Simulation summary

trigonal MnZr3Se7 (#147) by r2SCAN+rVV10 → maximum local moment m_max 4.31 Bohr magnetons, μ_0M 0.00 T, FM stabilisation energy against the most favourable competing order -74 meV per magnetic atom